## Ge1 Rh2 Zn1(110) slab [P4/mmm], 4.2 Å film
HSEsol results
E_vac − EF: 4.8 eV

## Al1 Mg4 Pd1(100) slab [I422], 6.7 Å film
LDA results
E_vac − EF: 3.5 eV

## Br2 Cs2 I4 Ta1(110) slab [C2/m], 19.3 Å film
HSE06 results
E_vac − EF: 3.9 eV

## CaNi3Sb2 [C2/m], (100) surface, 7.1 Å film
HSE06 results
E_vac − EF: 4.2 eV